Calculated properties

formula  space group  functional  remark  result
copper (110) [Fm$\bar{3}$m] on zinc telluride (110) [F$\bar{4}$3m]  -  r2SCAN+rVV10  -  shortest interatomic distance across the interface 2.45 Å; interfacial dipole energy 0.285 eV
barium metaplumbate (001) [Imma] on barium zirconate (110) [Pm$\bar{3}$m]  -  r2SCAN+rVV10  -  work of separation 2.88 J/m²; shortest interatomic distance across the interface 2.09 Å; interfacial dipole energy 0.347 eV
strontium (10$\bar{1}$0) [P6$_3$/mmc] on indium phosphide (110) [F$\bar{4}$3m], coincidence cell 4  -  r2SCAN+rVV10  this method failed a lab check: work of separation  work of separation 1.92 J/m²
sodium (110) [Im$\bar{3}$m] on RbNdS$_2$ (10$\bar{1}$4) [R$\bar{3}$m]  -  r2SCAN+rVV10  -  shortest interatomic distance across the interface 2.84 Å; interfacial dipole energy 0.616 eV
P63/mmc WSe2(0001) on P63/mmc MoSe2(0001)  -  r2SCAN+rVV10  -  work of separation 0.391 J/m²; shortest interatomic distance across the interface 3.75 Å; interfacial dipole energy -0.0953 eV
P-3m1 SrMg2Sb2(0001) on P63/mmc MoSe2(0001), fit 2  -  r2SCAN+rVV10  -  work of separation 0.434 J/m²; shortest interatomic distance across the interface 2.84 Å; interfacial dipole energy -0.719 eV
P21/c NdSe2(100) on R-3m RbSmSe2(10-11), fit 2  -  r2SCAN+rVV10  -  work of separation 0.387 J/m²; shortest interatomic distance across the interface 2.91 Å; interfacial dipole energy 1.64 eV
titanium aluminide (110) [P4/mmm] on strontium bismuth tantalate (100) [Cmc2$_1$]  -  r2SCAN+rVV10  this method failed a lab check: work of separation  work of separation 3.28 J/m²
film of gallium nitride (110) [F$\bar{4}$3m] on germanium telluride (100) [Fm$\bar{3}$m]  -  r2SCAN+rVV10 with HSE06 band edges  -  valence-band edge of GaN above that of GeTe -2.37 eV; conduction-band edge of GaN above that of GeTe 0.351 eV
TbMg (100) [Pm$\bar{3}$m]/germanium selenide (001) [Pnma] interface, coincidence cell 4  -  r2SCAN+rVV10 with HSE06 band edges  this method failed a lab check: a barrier's change between two metals on one substrate; 4f levels left out  E$_c$ − E$_F$ at the interface 0.773 eV; E$_F$ − E$_v$ at the interface 0.559 eV
AlSi/amorphous alumina interface  -  r2SCAN meta-GGA  a learned potential made the glass; this method failed a lab check: effective work function on HfO₂  effective work function (EWF) 3.85 eV
Immm CsO(011) on Pnma LaYO3(110)  -  r2SCAN+rVV10 with HSE06 band edges  -  valence-band edge of CsO above that of LaYO$_3$ 1.77 eV; conduction-band edge of CsO above that of LaYO$_3$ -1.36 eV
NbZr$_3$C$_4$  Pm$\bar{3}$m  r2SCAN meta-GGA  -  net magnetization 0.00 μ_B/atom
germanium telluride (11$\bar{2}$0) [R3m] on tellurium (10$\bar{1}$0) [P3$_1$21]  -  r2SCAN+rVV10  -  work of separation 0.450 J/m²; shortest interatomic distance across the interface 3.02 Å; interfacial dipole energy 0.479 eV
AlAsP (P fraction 0.5625)/aluminum phosphide heterojunction, (001) orientation, at the in-plane lattice constant of AlAs$_{0.4375}$P$_{0.5625}$  -  HSE06+SOC  -  conduction-band edge of AlP above that of AlAs$_{0.4375}$P$_{0.5625}$ -0.188 eV; valence-band edge of AlAs$_{0.4375}$P$_{0.5625}$ above that of AlP 0.203 eV; calculated bandgap of AlAs$_{0.4375}$P$_{0.5625}$ 2.06 eV; calculated bandgap of AlP 2.08 eV
P63/mmc AuSn(0001) on Fm-3m Xe(111)  -  r2SCAN+rVV10  -  shortest interatomic distance across the interface 3.79 Å; interfacial dipole energy 0.510 eV